Calculated properties

Q: What does PBEsol give for YGa$_{4}$BN$_{6}$ (#156)?
A: The m$_{e}$* is 0.22 m_0.

Q: What does PBEsol give for Ti2SiGe (Pmmm) (+4.5% shear strain between [010] and [001])?
A: The mean nearest-neighbour (NN) spacing is 2.616 Å, the minimum distance from Ti to its nearest neighbors is 2.616 Å and the maximum distance from Ti to its first-shell neighbors is 2.940 Å.

Q: What does PBE give for ordered Sc$_{0.6}$In$_{0.4}$N (#139) (remark: doubtful)?
A: The static dielectric constant is 62.9.

Task: estimate the SevenNet-l3i5 (machine-learned potential) result for LuFe$_{6}$Ge$_{3}$Si$_{3}$ (#187) (+0.8% axial strain in the [0001] direction).
Answer: atomic volume 13.2 Å³/atom